Computed values

With r²SCAN+rVV10, we obtain for PbUF7 in P-1, No. 2 an onset of opposite-spin states below the top of the valence band of 1.66 eV and an energy of the other spin channel's band edge above the conduction band minimum of 0.05 eV.
Calculations on La2YbRhO6 in P21/c with DFT-r2SCAN yield an onset of opposite-spin states below the top of the valence band of 0.02 eV and an energy of the other spin channel's band edge above the conduction band minimum of 1.79 eV.
With DFT-r2SCAN, we obtain for europium(III) fluoride in Pnma, No. 62 an onset of opposite-spin states below the top of the valence band of 1.13 eV and an energy of the other spin channel's band edge above the conduction band minimum of 3.74 eV.
With r²SCAN+U, we obtain for NaBa3NpO6 in R-3c, No. 167 an onset of opposite-spin states below the top of the valence band of 1.67 eV and an energy of the other spin channel's band edge above the conduction band minimum of 0.62 eV.
With r²SCAN+rVV10, we obtain for Os2O3F7 in P21/c, No. 14 an onset of opposite-spin states below the top of the valence band of 0.02 eV and an energy of the other spin channel's band edge above the conduction band minimum of 0.05 eV.
With r²SCAN+U, we obtain for Ba2ScMoO6 in P42/mnm, No. 136 an onset of opposite-spin states below the top of the valence band of 1.54 eV and an energy of the other spin channel's band edge above the conduction band minimum of 0.53 eV.
With r²SCAN+U, we obtain for MnPdAsO6 in C2/c an onset of opposite-spin states below the top of the valence band of 0.23 eV and an energy of the other spin channel's band edge above the conduction band minimum of 1.27 eV.
With r²SCAN+U, we obtain for Li2MgMn3O8 in P4332, No. 212 an onset of opposite-spin states below the top of the valence band of 0.34 eV and an energy of the other spin channel's band edge above the conduction band minimum of 0.52 eV.
With r²SCAN+U, we obtain for SrNiF5 in P212121, No. 19 an onset of opposite-spin states below the top of the valence band of 0.98 eV and an energy of the other spin channel's band edge above the conduction band minimum of 1.53 eV.
With r²SCAN+U, we obtain for NaMnP2O7 in P21 an onset of opposite-spin states below the top of the valence band of 0.79 eV and an energy of the other spin channel's band edge above the conduction band minimum of 2.18 eV.
With r²SCAN+U, we obtain for Cs2NaMoF6 in Fm-3m, No. 225 an onset of opposite-spin states below the top of the valence band of 3.00 eV and an energy of the other spin channel's band edge above the conduction band minimum of 0.00 eV.
With r²SCAN+U, we obtain for Li4Ni3Co3Sn2O16 in Cm, No. 8 an onset of opposite-spin states below the top of the valence band of 0.43 eV and an energy of the other spin channel's band edge above the conduction band minimum of 0.36 eV.
Calculations on NiCr3P6Te2O24 in P1, No. 1 with r²SCAN+U yield an onset of opposite-spin states below the top of the valence band of 0.42 eV and an energy of the other spin channel's band edge above the conduction band minimum of 0.28 eV.
Calculations on InPaV2O8 in I-4, No. 82 with DFT-r2SCAN yield an onset of opposite-spin states below the top of the valence band of 2.56 eV and an energy of the other spin channel's band edge above the conduction band minimum of 0.46 eV.
With r²SCAN+U+rVV10, we obtain for RbZn2MnCl8 in P-1, No. 2 an onset of opposite-spin states below the top of the valence band of 0.09 eV and an energy of the other spin channel's band edge above the conduction band minimum of 2.75 eV.
Calculations on TlNi3O6 in C2/m, No. 12 with r²SCAN+U yield an onset of opposite-spin states below the top of the valence band of 1.11 eV and an energy of the other spin channel's band edge above the conduction band minimum of 0.66 eV.
With DFT-r2SCAN, we obtain for K2NF7 in P-1, No. 2 an onset of opposite-spin states below the top of the valence band of 0.21 eV and an energy of the other spin channel's band edge above the conduction band minimum of 4.74 eV.
With DFT-r2SCAN, we obtain for BiCmV2O8 in I-4m2, No. 119 an onset of opposite-spin states below the top of the valence band of 0.49 eV and an energy of the other spin channel's band edge above the conduction band minimum of 0.12 eV.
With r²SCAN+U, we obtain for MnSnSbO6 in C2/c, No. 15 an onset of opposite-spin states below the top of the valence band of 0.20 eV and an energy of the other spin channel's band edge above the conduction band minimum of 1.97 eV.
Calculations on K2Ni(SeO4)2·6H2O in P21/c, No. 14 with r²SCAN+U yield an onset of opposite-spin states below the top of the valence band of 0.31 eV and an energy of the other spin channel's band edge above the conduction band minimum of 0.01 eV.
With r²SCAN+U, we obtain for NaFe3Al6Si6O21(BO3)3F in R3m, No. 160 an onset of opposite-spin states below the top of the valence band of 0.08 eV and an energy of the other spin channel's band edge above the conduction band minimum of 0.08 eV.
With r²SCAN+U, we obtain for CuOsF6 in P-31c, No. 163 an onset of opposite-spin states below the top of the valence band of 0.62 eV and an energy of the other spin channel's band edge above the conduction band minimum of 2.29 eV.
With r²SCAN+U, we obtain for CaNiO(AsO4) in P212121 an onset of opposite-spin states below the top of the valence band of 0.10 eV and an energy of the other spin channel's band edge above the conduction band minimum of 1.78 eV.
Calculations on Rb3VCl6 in C2/c with r²SCAN+U+rVV10 yield an onset of opposite-spin states below the top of the valence band of 0.84 eV and an energy of the other spin channel's band edge above the conduction band minimum of 1.22 eV.
With r²SCAN+rVV10, we obtain for K3Sc2CrSe6 in C2/m an onset of opposite-spin states below the top of the valence band of 0.04 eV and an energy of the other spin channel's band edge above the conduction band minimum of 0.23 eV.
Calculations on pyrochlore Y2V2O7 with r²SCAN+U yield an onset of opposite-spin states below the top of the valence band of 1.31 eV and an energy of the other spin channel's band edge above the conduction band minimum of 1.01 eV.
With r²SCAN+rVV10, we obtain for Cs2Np2ZrSe6 in C2/m, No. 12 an onset of opposite-spin states below the top of the valence band of 1.59 eV and an energy of the other spin channel's band edge above the conduction band minimum of 0.27 eV.
Calculations on Ca3Cu2Ni(PO4)4 in P21, No. 4 with r²SCAN+U yield an onset of opposite-spin states below the top of the valence band of 0.03 eV and an energy of the other spin channel's band edge above the conduction band minimum of 0.18 eV.
With r²SCAN+U, we obtain for KCa2PuO6 in R3, No. 146 an onset of opposite-spin states below the top of the valence band of 0.04 eV and an energy of the other spin channel's band edge above the conduction band minimum of 0.23 eV.
With r²SCAN+U, we obtain for SrCa7Mn5Ti3O22 in P1 an onset of opposite-spin states below the top of the valence band of 0.13 eV and an energy of the other spin channel's band edge above the conduction band minimum of 0.50 eV.
Calculations on BaTi2(P2O7)2 in C2/c with r²SCAN+U yield an onset of opposite-spin states below the top of the valence band of 2.51 eV and an energy of the other spin channel's band edge above the conduction band minimum of 0.65 eV.
Calculations on K2RhPu3O12 in P1 with r²SCAN+U yield an onset of opposite-spin states below the top of the valence band of 0.22 eV and an energy of the other spin channel's band edge above the conduction band minimum of 0.43 eV.